Bi₃TaO₇ (C222₁), neutral Ta vacancy defect (Vac_Ta), relative to the pure elements, supercell of 44 atoms | DFT-HSE06 (remark: doubtful: it includes the strain energy of another functional's geometry) | formation energy: 14.34 eV
BaZnGe (Cmcm) | DFT-HSE06 | theoretical band gap: 0.00 eV
Mg₂AgF₅ (Cmcm), O-on-F substitution (O_F) (site 3 of 3), 1 in every 30 substituted | r2SCAN+rVV10 | cell spin magnetic moment: 1 μB | maximum local spin moment: 0.379 μB
W₃ReSSe₇ (Pm) | DFT (LDA) (remark: doubtful: it includes the strain energy of another functional's geometry) | formation energy from the elements: -0.51 eV/atom
Nb₂Pt₃S₆Se₄ (P3m1), neutral S vacancy defect (Vac_S) (site 1 of 6), 45 atoms/cell | vdW-DF3-opt2 | DOS within ~0.4 eV of EF: 0.269 states/eV per atom
MnBiSe2I (C2/m) | DFT-PBEsol (remark: not the ground state) | maximum local spin moment: 4.360 μB
MgY₃Ag₄ (P4/mmm) | BEEF-vdW | DOS within ~0.4 eV of EF: 0.797 states/eV per atom
Rb2O (R-3m), (11-20) surface, 8.3 Å film | DFT-PBEsol | theoretical band gap: 0.52 eV
Mg2SiO4 (Fddd), (010) surface, 7.0 Å film | DFT-r2SCAN | EA: 3.38 eV
KNa₂Ag₃P₂ (R-3m), neutral H interstitial (Hᵢ), relative to the pure elements, supercell of 32 atoms | DFT-PBEsol | formation energy: 0.73 eV
Ca₂Zn₃Ga₄Sn (P-4m2), neutral Zn vacancy defect (Vac_Zn) (5-fold site), 30 atoms/cell | DFT-PBEsol | DOS within ~0.4 eV of EF: 0.313 states/eV per atom
Ta₄Rh (I4/m) | DFT (LDA) | theoretical band gap: 0.00 eV
SrCaSb (I4/mmm), Pb-on-Sb substitution (Pb_Sb), 1 in every 10 substituted | DFT-PBEsol | cell spin magnetic moment: 1 μB | maximum local spin moment: 0.031 μB
La₂NiRuO₆ (P2₁/c), (010) surface, 5.6 Å thick | DFT-HSE06 (remark: doubtful: the run may have ended in a false, metastable or unconverged electronic or spin state) | maximum local spin moment: 1.658 μB
H₂FePO₅ (C2/c) | DFT-PBEsol (remark: not the ground state) | maximum local spin moment: 3.904 μB
Cr3Si-type Mo₃Si | DFT-HSE06 | DOS within ~0.4 eV of EF: 0.390 states/eV per atom